Simulation summary

At the r²SCAN+rVV10 level, the etch reaction ZnF2(s) + 2 N2H4(g) → ZnF2(N2H4)2(g) of bulk ZnF2 in P42/mnm shows an overall reaction energy per atom removed of 0.60 eV.
At the HSE06-D3(BJ)//r²SCAN+rVV10 level, the reaction Al* + 3 F* + H2O(g) → Al vacancy + AlF2(OH)(g) + HF(g) at a top Al atom (originally bonded to 6 F) on α-AlF₃(011̄2) at its sixfold-coordinated site (1.92 nm² cell) (remark: r2SCAN+rVV10 missed its lab check on which materials etch) shows an overall reaction energy per atom removed of 5.73 eV.
At the r²SCAN+rVV10 level, the reaction La* + 3 Cl* + 2 Hdmae(g) → La vacancy + LaCl(dmae)2(g) + 2 HCl(g) (dmae = 2-dimethylaminoethoxide) at a top La atom (originally bonded to 8 Cl) on LaCl₃(101̄0) surface (1.96 nm² cell) (remark: this method missed its lab check on which materials etch) shows an overall reaction energy per atom removed of 4.81 eV.
According to RPBE//r²SCAN+rVV10, the reaction Zr* + 4 F* + 2 NH3(g) → Zr vacancy + ZrF4(NH3)2(g) at a top Zr atom (originally bonded to 6 F) on (1̄11) crystal plane of beta-phase ZrF₄, as a surface (1.80 nm² cell) (remark: not checked against measurements) has an overall reaction energy per atom removed of -0.62 eV.
At the ωB97M-V//r²SCAN+rVV10 level, the reaction Zr* + 4 F* + 4 SiCl4(g) → Zr vacancy + ZrCl4(g) + 4 SiFCl3(g) at a top Zr atom (originally bonded to 6 F; already out on the surface, 6.4 Å from its lattice site) on fluorinated m-ZrO₂(1̄11) with 18.0 F/nm² (in a rebuilt form of the surface, 1.33 nm² cell) (remark: r2SCAN+rVV10 missed its lab check on which materials etch; the surface has many rebuilt forms, and lower ones may exist; the surface is metastable, as it has a lower form) shows an overall reaction energy per atom removed of 1.32 eV.
According to r²SCAN+rVV10, the reaction Sn* + 4 F* + NMe3(g) → Sn vacancy + SnF4(NMe3)(g) at a top Sn atom (originally bonded to 6 F) on SnF₄(001) surface (1.65 nm² cell) (remark: not checked against measurements) has an overall reaction energy per atom removed of 2.91 eV.
According to RPBE//r²SCAN+rVV10, the reaction Sr* + 2 F* + 2 HNMe2(g) → Sr vacancy + Sr(NMe2)2(g) + 2 HF(g) at a top Sr atom (originally bonded to 7 F) on SrF₂(111) surface (1.29 nm² cell) (remark: r2SCAN+rVV10 missed its lab check on which materials etch) has an overall reaction energy per atom removed of 8.46 eV.
At the ωB97M-V//r²SCAN+rVV10 level, the reaction Hf* + 4 F* + 2 H2O(g) → Hf vacancy + HfF2(OH)2(g) + 2 HF(g) at a top Hf atom (originally bonded to 6 F) on HfF4(100) (1.52 nm² cell) (remark: r2SCAN+rVV10 missed its lab check on which materials etch) shows an overall reaction energy per atom removed of 4.63 eV.